Simulation summary

Q: What does vdW-DF-cx give for NbPtSe4 (space group #10)?
A: The atomic volume is 22.3 A^3/atom.

Q: What does HSE06@PBE give for an atomically thin sheet of GaS (+3% biaxial strain in its plane)?
A: The calculated electronic band gap is 2.74 eV.

Task: estimate the GW (G₀W₀@PBEsol) result for CsRbO (space group #216) (-0.5% biaxial strain in the (001) plane).
Answer: calculated electronic band gap 2.75 eV

Task: estimate the PBEsol result for LuZr (space group #8) (-0.8% uniaxial strain along [010]).
Answer: maximum distance from Zr to its first-shell neighbors 3.376 Å and strain averaged over the two transverse directions 0.176 %

Task: estimate the LDA result for a sheet of VO2 (remark: doubtful).
Answer: wavenumber of the lowest-lying optical phonon at the Brillouin zone centre (negative if imaginary) -131.6 cm-1

Task: estimate the PET-OMat-S (machine-learned potential) result for MnFeAlAs (space group P21).
Answer: wavenumber of the lowest-lying optical phonon at the Brillouin zone centre (negative if imaginary) 113.3 cm-1

Task: estimate the PBEsol result for a sheet of TaTe2 (remark: doubtful).
Answer: WF 4.50 eV

Task: estimate the PBE result for PdPtGeSi (space group Pm).
Answer: cell length a 5.714 Å, unit-cell parameter b 3.623 Å, c 6.187 Å, density 10.43 g/cm³, average nearest-neighbor distance 2.467 Å and β (conventional cell) 90.17 deg

Q: What does LDA give for diamond (C) (at 1.5 GPa)?
A: The K0 is 475 GPa.
Experimentally, C (diamond, Fd-3m) at ambient pressure has a bulk modulus of 442 GPa.

Task: estimate the PBE result for Ge3Pb2C3 (space group #156).
Answer: N(E) within ~0.2 eV of EF 0.200 states/eV per atom

Q: What does LDA give for CdB2I8 (space group #164)?
A: The electron effective mass m* is 0.74 mₑ.

Task: estimate the AM05 result for MnCoO2 (space group #141).
Answer: N(E) within ~0.2 eV of EF 1.132 states/eV per atom, spin polarisation in the vicinity of the Fermi level -44.22 % and largest atomic spin magnetic moment 3.982 μB

Q: What does PBEsol give for Ti6Ni7Ga16 (space group Fm-3m)?
A: The cell length a is 11.71 Å, the density is 7.499 g/cm³, the average nearest-neighbor distance is 2.473 Å, the smallest first-neighbour distance of nickel is 2.413 Å and the maximum distance from Ni to its first-shell neighbors is 2.550 Å.

Task: estimate the PBE result for 3C-AlN.
Answer: ⟨ε∞⟩ 4.619
Measurements on it find an electronic permittivity of 4.2 (zinc blende).

Q: What does PBEsol give for Co6Pd (space group C2/m) (-1.2% biaxial strain in the (001) plane)?
A: The maximum distance from Pd to its first-shell neighbors is 2.562 Å and the strain perpendicular to the (001) plane is 1.272 %.

Q: What does GFN1-xTB (tight binding) give for ordered Ga0.25Al0.75As (space group #10) (+1% biaxial strain in the (100) plane) (remark: doubtful: it relaxed to a cell whose proportions differ from the given one's by over 8%)?
A: The atomic volume is 17.7 A^3/atom.